| formula | space group | functional | formation enthalpy [eV/atom] |
|---|---|---|---|
| YTa₂Fe₂ | I4/mmm | r2SCAN | 0.12 |
| HfCuGa₂ | Cmcm | r2SCAN | -0.36 |
| CsK₂PdO₂ | Pnnm | r²SCAN+rVV10 | -1.05 |
| Pb₂GdTaO₆ | C2/m | r2SCAN | -2.54 |
| ZnMo₂O₄ | Fd3̄m | r²SCAN+U | -1.88 |
| Na4Bi3InTe8 | R-3m | r²SCAN+rVV10 | -0.65 |
| Sc₅Rh₃ | P6₃/mcm | r2SCAN | -0.78 |
| Y₃ZnAl₃ | C2/m | r2SCAN | -0.49 |